Si(001)-(2×1):Br surface, apart from the reacting sites, reaction Ge2H6(g) → GeH3* + GeH3* (dissociative adsorption) at the two atoms of one dimer (bare Si and bare Si), 2.36 nm² cell by transition-state theory on HSE06-D3(BJ)//r²SCAN+rVV10 (remark: r2SCAN+rVV10 missed its lab check on barriers; a lower path may exist) → log10(rate/s⁻¹) per free site from the gas at 1 Torr, 400 °C 3.5, log10(rate/s⁻¹) per free site from the gas at 1 Torr, 600 °C 3.0, log10(rate/s⁻¹) per free site from the gas at 1 Torr, 800 °C 2.7, log10(rate/s⁻¹) per free site from the gas at 1 Torr, 1000 °C 2.6, log10 k_ads→TS (k in s⁻¹) at 400 °C 8.0, log10 k_ads→TS (k in s⁻¹) at 600 °C 9.0
α-cristobalite SiO2(101) with 4.9 F atoms per nm², etch step (*O)2SiF2 + H(g) → (*O)SiHF2 + *O• (H• breaking the Si-O back bond, from the Si side; once the site has reacted with 1 HF), 1.63 nm² cell by transition-state theory on r²SCAN+rVV10 (remark: this method missed its lab check on barriers; semilocal DFT tends to lower or remove radicals' barriers) → log10(rate/s⁻¹) per free site, from the gas at 1 Torr and 25 °C -33.8, log10(rate/s⁻¹) per free site, from the gas at 1 Torr and 250 °C -17.1, log10(rate/s⁻¹) per free site, from the gas at 1 Torr and 600 °C -8.3
clean surface of amorphous InGaZnO4, etch step *In + *OH + HCl(g) → *In-Cl + H2O(g) (HCl turning OH into H2O, with its Cl going to In; once the site has reacted with 1 HCl), 1.16 nm² cell by transition-state theory on HSE06-D3(BJ)//r²SCAN+rVV10 (remark: not checked against measurements; one patch of a glass that a learned potential made; the products lie above the transition state; the reference surface relaxed to a lower form) → log10(rate/s⁻¹) per free site, from the gas at 1 Torr and 250 °C 4.7, log10(rate/s⁻¹) per free site, from the gas at 1 Torr and 600 °C 3.8, log10 k_ads→TS (s⁻¹) at 25 °C, adsorbed state as reactant 6.2, log10 k_ads→TS (s⁻¹) at 250 °C, adsorbed state as reactant 8.8, log10 k_ads→TS (s⁻¹) at 600 °C, adsorbed state as reactant 10.2
β-Si3N4(0001) with 6.0 × 10¹⁴ OH/cm² and 6.0 × 10¹⁴ NH/cm², etch step (*N)2(*NH)Si(OH) + H2O(g) → (*N)2Si(OH)2···*NH2 (H2O adding across the Si-N back bond (to *NH), with a neighbouring group of the surface as the proton's relay), 1.50 nm² cell by transition-state theory on RPBE//r²SCAN+rVV10 (remark: r2SCAN+rVV10 missed its lab check on barriers; the surface is metastable, as it has a lower form) → log10(r/s⁻¹) for barrier crossing per vacant site from the gas at 1 Torr and 25 °C -31.6, log10(r/s⁻¹) for barrier crossing per vacant site from the gas at 1 Torr and 250 °C -17.6, log10(r/s⁻¹) for barrier crossing per vacant site from the gas at 1 Torr and 600 °C -10.1, log10 of the elementary-step rate constant in s⁻¹ from the adsorbed state at T = 25 °C -23.9
Si0.5Ge0.5(100) with each Si–Ge dimer capped by OH at Si and H at Ge, alternating sides along the row, etch step (*Ge)(*GeH)(*Si)Si(OH) + HF(g) → (*Ge)(*GeH)(*Si)SiF + H2O(g) (HF replacing OH), at the Si that starts bonded to O at 1.66, Si at 2.36, Ge at 2.40 and Ge at 2.47 Å, whose 1.66 Å bond breaks, 1.22 nm² cell by transition-state theory on HSE06-D3(BJ)//r²SCAN+rVV10 with a ωB97M-V cluster correction (remark: r2SCAN+rVV10 missed its lab check on barriers; one random arrangement of the alloy) → log10(r/s⁻¹) for barrier crossing per vacant site from the gas at 1 Torr and 25 °C -7.3, log10(r/s⁻¹) for barrier crossing per vacant site from the gas at 1 Torr and 250 °C -3.2, log10(r/s⁻¹) for barrier crossing per vacant site from the gas at 1 Torr and 600 °C -1.0, log10 of the elementary-step rate constant in s⁻¹ from the adsorbed state at T = 25 °C -7.0, log10 of the elementary-step rate constant in s⁻¹ from the adsorbed state at T = 250 °C 1.3, log10 of the elementary-step rate constant in s⁻¹ from the adsorbed state at T = 600 °C 5.6
bromine-passivated Ge(100)-2×1 surface with one bromine atom on each dimer atom, etch step (*Ge)2(*GeBr)GeBr + Br2(g) → (*Ge)2GeBr2 + *GeBr2 (Br2 breaking the Ge-Ge dimer bond), 1.28 nm² cell by transition-state theory on HSE06-D3(BJ)//r²SCAN+rVV10 with a ωB97M-V cluster correction (remark: r2SCAN+rVV10 missed its lab check on barriers; a lower path may exist) → log10(r/s⁻¹) for barrier crossing per vacant site from the gas at 1 Torr and 25 °C -7.6, log10(r/s⁻¹) for barrier crossing per vacant site from the gas at 1 Torr and 250 °C -3.5, log10(r/s⁻¹) for barrier crossing per vacant site from the gas at 1 Torr and 600 °C -1.1, log10 of the elementary-step rate constant in s⁻¹ from the adsorbed state at T = 25 °C -0.4, log10 of the elementary-step rate constant in s⁻¹ from the adsorbed state at T = 250 °C 5.0
otherwise adsorbate-free GaN(11-20) surface, reaction H2(g) + CH3* → H* + CH4(g) (exchange with a surface group; the molecule's H atom bonds to the surface group's C atom, and the rest of the molecule stays on the surface) at a surface Ga atom, a neighbouring N bears H, 1.14 nm² cell by transition-state theory on RPBE//r²SCAN+rVV10 (remark: not checked against measurements) → log10(rate/s⁻¹) per free site from the gas at 1 Torr, 700 °C -4.2, log10(rate/s⁻¹) per free site from the gas at 1 Torr, 900 °C -3.0, log10(rate/s⁻¹) per free site from the gas at 1 Torr, 1100 °C -2.0
bare InP(001)(2×4) mixed-dimer surface, reaction AsH3(g) → AsH2* + H* (dissociative adsorption; AsH2 goes to the In atom and H to the P atom) at the two atoms of one dimer (bare In and bare P), 2.77 nm² cell by transition-state theory on rev-vdW-DF2//r²SCAN+rVV10 (remark: r2SCAN+rVV10 missed its lab check on barriers) → log10(rate/s⁻¹) per free site from the gas at 1 Torr, 400 °C -0.5, log10(rate/s⁻¹) per free site from the gas at 1 Torr, 550 °C 0.2, log10(rate/s⁻¹) per free site from the gas at 1 Torr, 700 °C 0.6, log10 k_ads→TS (k in s⁻¹) at 400 °C 6.5, log10 k_ads→TS (k in s⁻¹) at 550 °C 7.5, log10 k_ads→TS (k in s⁻¹) at 700 °C 8.2
H-passivated AlN(0001) (2×2) surface with N adatoms, reaction In(CH3)3(g) + H* → In(CH3)2* + CH4(g) (exchange with a surface group; the molecule's C atom bonds to the surface group's H atom, and the rest of the molecule stays on the surface) at a surface N adatom, 1.00 nm² cell by transition-state theory on ωB97M-V//r²SCAN+rVV10 (remark: not checked against measurements; a higher saddle may lie on the way) → log10(rate/s⁻¹) per free site from the gas at 1 Torr, 1100 °C -1.5, log10(rate/s⁻¹) per free site from the gas at 1 Torr, 1350 °C -1.1, log10(rate/s⁻¹) per free site from the gas at 1 Torr, 1600 °C -0.8, log10 k_ads→TS (k in s⁻¹) at 1100 °C 7.0, log10 k_ads→TS (k in s⁻¹) at 1350 °C 7.8, log10 k_ads→TS (k in s⁻¹) at 1600 °C 8.5
adsorbate-free GaAs(001)-β2(2×4), reaction H2O(g) → OH* + H* (dissociative adsorption) at the two atoms of one dimer (bare As and bare As), the dimer is a top one, 2.55 nm² cell by transition-state theory on HSE06-D3(BJ)//r²SCAN+rVV10 (remark: r2SCAN+rVV10 missed its lab check on barriers) → log10(rate/s⁻¹) per free site from the gas at 1 Torr, 400 °C -13.4, log10(rate/s⁻¹) per free site from the gas at 1 Torr, 550 °C -10.3, log10(rate/s⁻¹) per free site from the gas at 1 Torr, 700 °C -8.2, log10 k_ads→TS (k in s⁻¹) at 400 °C -8.8, log10 k_ads→TS (k in s⁻¹) at 550 °C -4.7, log10 k_ads→TS (k in s⁻¹) at 700 °C -1.9
H-covered In0.5Ga0.5P(001)-2×2, reaction Zn(CH3)2(g) + H* → ZnCH3* + CH4(g) (exchange with a surface group; the molecule's C atom bonds to the surface group's H atom, and the rest of the molecule stays on the surface) at a surface P atom, one H on each dimer, 1.28 nm² cell by transition-state theory on HSE06-D3(BJ)//r²SCAN+rVV10 (remark: not checked against measurements; one random arrangement of the alloy) → log10(rate/s⁻¹) per free site from the gas at 1 Torr, 400 °C 0.0, log10(rate/s⁻¹) per free site from the gas at 1 Torr, 550 °C 0.4, log10(rate/s⁻¹) per free site from the gas at 1 Torr, 700 °C 0.7, log10 k_ads→TS (k in s⁻¹) at 400 °C 6.1, log10 k_ads→TS (k in s⁻¹) at 550 °C 7.3, log10 k_ads→TS (k in s⁻¹) at 700 °C 8.2
4H-SiC(0001) with a single hydrogen atom chemisorbed on each first-layer Si atom, etch step (*C)3SiH + HCl(g) → (*C)2SiHCl + *CH (HCl breaking the Si-C back bond), 0.98 nm² cell by transition-state theory on HSE06-D3(BJ)//r²SCAN+rVV10 (remark: r2SCAN+rVV10 missed its lab check on barriers; on the hexagonally stacked one of this polytype's two terraces) → log10(r/s⁻¹) for barrier crossing per vacant site from the gas at 1 Torr and 25 °C -39.2, log10(r/s⁻¹) for barrier crossing per vacant site from the gas at 1 Torr and 250 °C -21.2, log10(r/s⁻¹) for barrier crossing per vacant site from the gas at 1 Torr and 600 °C -11.5, log10 of the elementary-step rate constant in s⁻¹ from the adsorbed state at T = 25 °C -33.9, log10 of the elementary-step rate constant in s⁻¹ from the adsorbed state at T = 250 °C -15.1
Si0.25Ge0.75(001)-2×1 with co-adsorbed H on surrounding sites, reaction Ge2H6(g) → GeH3* + GeH3* (dissociative adsorption) at the two atoms of one dimer (bare Si and bare Si), 2.51 nm² cell by transition-state theory on HSE06-D3(BJ)//r²SCAN+rVV10 (remark: r2SCAN+rVV10 missed its lab check on barriers; a lower path may exist; one random arrangement of the alloy) → log10(rate/s⁻¹) per free site from the gas at 1 Torr, 300 °C 1.4, log10(rate/s⁻¹) per free site from the gas at 1 Torr, 400 °C 1.4, log10(rate/s⁻¹) per free site from the gas at 1 Torr, 500 °C 1.4, log10 k_ads→TS (k in s⁻¹) at 300 °C 6.6, log10 k_ads→TS (k in s⁻¹) at 400 °C 7.4, log10 k_ads→TS (k in s⁻¹) at 500 °C 8.1
hydrogen-covered Si(001)-(2×1) surface, apart from the reaction site, with one arsenic atom directly underneath that site, reaction Si2H6(g) → SiH3* + SiH3* (dissociative adsorption) at the two atoms of one dimer (bare Si and bare Si), 2.36 nm² cell by transition-state theory on HSE06-D3(BJ)//r²SCAN+rVV10 (remark: r2SCAN+rVV10 missed its lab check on barriers; a lower path may exist) → log10(rate/s⁻¹) per free site from the gas at 1 Torr, 400 °C -3.9, log10(rate/s⁻¹) per free site from the gas at 1 Torr, 600 °C -2.4, log10(rate/s⁻¹) per free site from the gas at 1 Torr, 800 °C -1.4, log10(rate/s⁻¹) per free site from the gas at 1 Torr, 1000 °C -0.7, log10 k_ads→TS (k in s⁻¹) at 400 °C 2.1, log10 k_ads→TS (k in s⁻¹) at 600 °C 4.5
bare monoclinic HfO2(001), etch step CH3Cl(g) → CH3 (on 1 O) + Cl (on 2 Hf) (CH3Cl breaking its C-Cl bond), 1.06 nm² cell by transition-state theory on HSE06-D3(BJ)//r²SCAN+rVV10 (remark: not checked against measurements; the surface is metastable, as it has a lower form) → log10(rate/s⁻¹) per free site, from the gas at 1 Torr and 250 °C -8.1, log10(rate/s⁻¹) per free site, from the gas at 1 Torr and 600 °C -3.8, log10 k_ads→TS (s⁻¹) at 25 °C, adsorbed state as reactant -18.8, log10 k_ads→TS (s⁻¹) at 250 °C, adsorbed state as reactant -5.3, log10 k_ads→TS (s⁻¹) at 600 °C, adsorbed state as reactant 1.9
(01-12) InF3, ligand transfer F* + BCl3 → Cl* + BFCl2, which hands Cl to a top In atom (originally bonded to 6 F; already with 1 Cl in place of as many F), 1.17 nm² cell by transition-state theory on ωB97M-V//r²SCAN+rVV10 (remark: r2SCAN+rVV10 missed its lab check on barriers) → log10(rate/s⁻¹) per free site, from the gas at 1 Torr and 350 °C 1.9, log10 k_ads→TS (s⁻¹) at 150 °C, adsorbed state as reactant 1.1, log10 k_ads→TS (s⁻¹) at 250 °C, adsorbed state as reactant 3.3, log10 k_ads→TS (s⁻¹) at 350 °C, adsorbed state as reactant 4.8